First-principles data

α-cristobalite SiO$_2$ (101) with silanol number α$_{OH}$ = 4.9 nm⁻² (single silanols), C atom (in C7H12HfN; bonded to 3 H and N; C-N 1.46 Å) of the adsorbed product of the step O-Hf(C5H5)(NMe2)2* + H2 → O-HfH(C5H5)(NMe2)* + HNMe2 (earlier: HfCp(NMe2)3 binds at O-H and loses NMe2 as HNMe2), surface coverage 0.61 nm⁻² by HSE06 ΔSCF on r²SCAN+rVV10 geometries (remark: not checked against measurements; the product may have lower forms) -> BE(C 1s) − BE(C 1s of C bound to 3 H and one N in gas-phase HfCp(NMe2)3) 0.65 eV